PBEsol on r²SCAN geometries predicts that Be on Al's site at the antiphase boundary on (110) in AlAs [F-43m] (after in-plane rigid-body translation from the ideal configuration, in the -1 charge state) (remark: not checked against measurements) has a segregation energy (on the site nearest the fault plane, negative if bound) of 0.130 eV and a segregation energy (on the lowest site near the fault, negative if bound) of -0.004 eV.

PBEsol on r²SCAN geometries predicts that Zr on Ru's site at the I1 stacking fault on (0001) in Ru [P63/mmc] (remark: not checked against measurements) has a segregation energy (on the site nearest the fault plane, negative if bound) of -0.375 eV.

PBEsol on rescaled r²SCAN geometries (VASP) gives N on Si's site at the intrinsic stacking fault on (111) in Si [Fd-3m] (charge +1) (remark: not checked against measurements) a segregation energy (on the site nearest the fault plane, negative if bound) of 0.016 eV and a segregation energy (on the lowest site near the fault, negative if bound) of 0.000 eV.

HSE06 on r²SCAN geometries (VASP) predicts that interstitial Na at the extrinsic stacking fault on (111) in AsGa [F-43m] (charge state +1) (remark: not checked against measurements; uncertain by about 0.005 eV from the potential step across the fault) has a segregation energy (on the lowest site in or beside the fault, negative if bound, from the side of the polar fault on which the guest's energy is lower) of -0.443 eV.